DFT results

Formula; Space group; Functional; Remark; Energy of mixing from WS2 and WTe2 in the R3m structure [meV/atom]
triclinic W3Te2S4; P1; LAK; doubtful: it includes the strain energy of another functional's geometry; 13.25